Calculated properties

crystal & symmetry & theory & result \\
\hline
Ir$_9$CdSn$_8$Bi$_2$ & P$\bar{3}$m1, no. 164 & r2SCAN & formation energy -0.16 eV atom⁻¹ \\
Tb$_2$Fe$_2$NiSi$_5$ & Ibam, no. 72 & r2SCAN & formation energy -0.62 eV atom⁻¹ \\
NaBe2AlO4 & R-3m & a fit to the RPA's screening (on r2SCAN's bands) & range-separation parameter μ 1.49 Å⁻¹ \\
SrSi$_4$O$_9$ & P$\bar{6}$c2, no. 188 & HSE06 & smallest HSE06 direct gap between the first and second conduction bands near the band edge (up to 5 eV) 1.25 eV \\